Crystal & Symmetry & Case & Method & Remark & Result & measured \\
\hline
TiMoCN & No. 164 & - & r²SCAN-L & - & density of states within about 0.4 eV of the Fermi level 0.494 states/eV per atom; spin polarisation near the Fermi level 9.67 %; largest spin moment on one atom 0.548 μB & - \\
TiIrRh & P2/m & 1 + 1 superlattice & GGA-PBEsol & - & density of states within about 0.4 eV of the Fermi level 0.685 states/eV per atom; shear modulus (Hill average) 134.8 GPa; Young's modulus (Hill average) 345.8 GPa; Poisson's ratio (Hill average) 0.282; longitudinal speed of sound in a polycrystal 5.759 km/s; transverse speed of sound in a polycrystal 3.172 km/s & - \\
Fe2MnPt2Ni & No. 99 & - & r²SCAN & not the ground state & density of states within about 0.4 eV of the Fermi level 0.610 states/eV per atom; spin polarisation near the Fermi level -52.12 %; largest spin moment on one atom 3.891 μB & - \\
CaYSeS & P4/mmm & 1 + 1 superlattice & optB88-vdW & - & density of states within about 0.4 eV of the Fermi level 0.301 states/eV per atom & - \\
VMo2Si3C6 & No. 156 & - & GGA-PBEsol & - & density of states within about 0.4 eV of the Fermi level 0.445 states/eV per atom & - \\
HfFeIr2Co2AlGa & No. 6 & periodic 2/2 multilayer & HSEsol & - & density of states within about 0.4 eV of the Fermi level 0.148 states/eV per atom; spin polarisation near the Fermi level 97.18 %; largest spin moment on one atom 3.405 μB & - \\
Ta4VW & Pmmm & 2 + 2 superlattice & r²SCAN+D3(BJ)-ATM & - & density of states within about 0.4 eV of the Fermi level 1.172 states/eV per atom & - \\
ScCoB2 & No. 38 & - & r²SCAN & doubtful: it relaxed to a cell whose proportions differ from the given one's by over 8% & density of states within about 0.4 eV of the Fermi level 0.487 states/eV per atom; shear modulus (Hill average) 69.25 GPa; Young's modulus (Hill average) 180.2 GPa; highest zone-centre vibration of the computed cell 992.9 cm⁻¹; Poisson's ratio (Hill average) 0.301; longitudinal speed of sound in a polycrystal 7.409 km/s & - \\
ordered Mo0.5W0.5Pt2Pd2 & No. 10 & periodic 1/1 multilayer & WC & - & density of states within about 0.4 eV of the Fermi level 0.791 states/eV per atom & - \\
PdCuTe2Se2 & No. 10 & periodic 1/1 multilayer & GGA-PBEsol & - & density of states within about 0.4 eV of the Fermi level 0.520 states/eV per atom; shear modulus (Hill average) 27.86 GPa; Young's modulus (Hill average) 74.80 GPa; highest zone-centre vibration of the computed cell 212.0 cm⁻¹; Poisson's ratio (Hill average) 0.342; longitudinal speed of sound in a polycrystal 3.894 km/s & - \\
Zr8TeSe2S & P2/m & 2 + 2 superlattice & HSE06 & - & density of states within about 0.4 eV of the Fermi level 0.383 states/eV per atom & - \\
Cr6CuPt & P-4m2 & 2 + 2 superlattice & GGA-PBEsol & - & density of states within about 0.4 eV of the Fermi level 1.144 states/eV per atom; spin polarisation near the Fermi level 0.12 %; largest spin moment on one atom 0.738 μB & - \\
HoGa2 & Fd-3m & - & BEEF-vdW & doubtful: the cell isn't fully relaxed & density of states within about 0.4 eV of the Fermi level 3.403 states/eV per atom; spin polarisation near the Fermi level -85.64 %; largest spin moment on one atom 3.408 μB & HoGa2 (P6/mmm): ordered moment 9.5 μB (for Ho, 4.2 K) \\
delta′-dititanium nitride & - & - & LDA & - & density of states within about 0.4 eV of the Fermi level 0.499 states/eV per atom & - \\
NbNi2 & No. 227 & - & r²SCAN & - & density of states within about 0.4 eV of the Fermi level 1.389 states/eV per atom & - \\
MnCuCo4Sn2 & No. 123 & periodic 1/1 multilayer & HSE06 & doubtful: it relaxed to a cell whose proportions differ from the given one's by over 8% & density of states within about 0.4 eV of the Fermi level 0.333 states/eV per atom; spin polarisation near the Fermi level -30.83 %; largest spin moment on one atom 4.117 μB & - \\